First-principles data

compound	space group	case	experiment	theory	remark	result
Ag2SrTe2	P-3m1, #164	-	-	PBEsol+SOC	-	harmonic average of the effective mass of holes over crystal directions 0.135 m0
LaPdP	F-43m	-	-	rSCAN	-	formation energy per atom -1.12 eV/atom
NaKPH	P3m1, #156	-	-	PBEsol	without LO-TO splitting	maximum zone-center phonon frequency (no LO-TO splitting) 2110 1/cm
CoLuF6	R-3, #148	-	-	r2SCAN	doubtful: the run may have ended in a false, metastable or unconverged electronic or spin state	density of electronic states g(E) within roughly 0.2 eV on either side of the Fermi level 0.671 states/eV per atom; spin polarisation in the vicinity of the Fermi level -100 %
Nd2AuZnSi2	P-6m2	at 4 GPa	-	r2SCAN	-	V/N 21.5 Å3/atom
AgCu2Pd3	P-3m1, #164	-	-	MS-B86bl	-	V/N 14.2 Å3/atom
MoVC2	R3m, #160	on the lattice of TiMoC2	-	PBEsol	-	product of resistivity and electron mean free path in the ab plane 12.91 10⁻¹⁶ Ω m²; out-of-plane (c-axis) ρλ product 7.595 10⁻¹⁶ Ω m²
wurtzite cadmium selenide	P63mc, #186	-	band gap = 1.7 eV (bulk)	r²SCAN0	-	theoretical VBM–CBM gap 2.49 eV
Ta2Ca3O8	C2/m, #12	-	-	r²SCAN+D3(BJ)-ATM	-	static dielectric constant κ 16.0
LuSe2	C2/m	-	-	r2SCAN	-	static dielectric constant κ 12.6
AgRuLa2	P21/m, #11	-	-	BEEF-vdW	-	V/N 27.4 Å3/atom
Ba2MgTe2I2	I4/mmm	-	-	PBEsol	-	B0 28 GPa
CdBaO2	P3121, #152	-	-	r²SCAN+rVV10	-	theoretical VBM–CBM gap 2.07 eV
ZnRhPtSc	I-4m2, #119	-	-	SCAN+rVV10	-	density of electronic states g(E) within roughly 0.2 eV on either side of the Fermi level 0.353 states/eV per atom; mean magnitude of the group velocity on the Fermi surface 4.360 10⁵ m/s
ordered Mg0.4Hg0.4Zn0.2S	R3m, #160	-2.25% biaxial strain in the (11-20) plane	-	HSE06	-	theoretical min. direct gap 1.489 eV; energy difference ΔE with respect to the unstrained lattice 7.233 meV/atom; average in-plane stress (tensile positive) -2.169 GPa
Rh2PdSb	I4/mmm	-	-	optB88-vdW	-	theoretical VBM–CBM gap 0.00 eV
MgSc2C	R-3m	-	-	PBEsol	-	density of electronic states g(E) within roughly 0.2 eV on either side of the Fermi level 0.781 states/eV per atom; mean magnitude of the group velocity on the Fermi surface 2.652 10⁵ m/s; Hill shear modulus 39.63 GPa; Young's modulus E in the Hill approximation 99.03 GPa; C11 159.4 GPa; C12 47.50 GPa
W4Nb2Ta2B3C	Cm, #8	-	-	PBEsol	-	longitudinal acoustic velocity (polycrystalline average) 5.570 km s⁻¹; transverse wave speed cT in a polycrystalline solid 2.988 km s⁻¹; elastic Debye temperature θD 418.5 K
ScKSe2	R-3m, #166	-	-	r2SCAN	-	formation energy per atom -1.89 eV/atom
MnTe2 (manganese ditelluride)	P-3m1, #164	-	-	LAK	-	magnetization M 1.04 μB per atom
SnCs2BrCl3I2	Fmm2, #42	+3% biaxial strain in the (100) plane	-	r²SCAN+D3(BJ)	-	theoretical min. direct gap 1.384 eV
ordered Ga0.8Al0.2P0.2Sb0.8	R3m, #160	-	-	SevenNet-0 (machine-learned potential)	-	lowest zone-centre optic mode frequency (negative when imaginary) 30.60 1/cm
HgBe3S2Se2	Fmm2, #42	-	-	HSE06	-	me* 0.30 m0
ordered Cd0.75Hg0.25S0.5Se0.5	R3m, #160	-	-	Stillinger-Weber (force field)	-	lowest zone-centre optic mode frequency (negative when imaginary) 44.29 1/cm